r²SCAN run on Sr4Mg3Ag, (110)-oriented slab, with a thickness of about 11 Å, orientation given in the ordered crystal's own axes finished: workfunction = 2.77 eV
r²SCAN run on Ru2Co3 (Immm), (001) surface, 12.6 Å film finished: workfunction = 4.23 eV
r²SCAN run on Cu5Zn2Al (I4/mmm), (100) face, 5.6 Å slab finished: workfunction = 4.53 eV
HSE12 run on Co2PtNi3Al6, (100) film, about 12 Å thick ({102} on the underlying tetragonal axes) (remark: doubtful) finished: workfunction = 4.71 eV
GGA-PBEsol run on ScNi2B2C (I4/mmm), (100) face, 5.0 Å slab finished: workfunction = 4.33 eV
LDA run on Co5Se8 (F-43m), (001) face, 14.5 Å slab finished: workfunction = 5.29 eV
r²SCAN run on La6In2N (Fm-3m), (111) face, 11.6 Å slab finished: workfunction = 3.00 eV
AM05 run on Ag3Te2 (P-42_1m), (001) face, 10.2 Å slab finished: workfunction = 4.85 eV
r2SCAN+rVV10 run on FePt2Au (R-3m), (11-20) surface, 5.5 Å film finished: workfunction = 4.97 eV
AM05 run on D0a MoNi3, (001) face, 4.4 Å slab finished: workfunction = 4.68 eV
rev-vdW-DF2 run on TiSn2Se6 (C2/m), sheet, 2 layers finished: workfunction = 5.91 eV
r²SCAN run on ScMnGe (P4/nmm), (001) face, 6.7 Å slab (remark: doubtful) finished: workfunction = 2.93 eV